[DFT-PBEsol] MgAg2SiSSe3 in Cm, monoclinic: volume per atom = 23.6 Å³/atom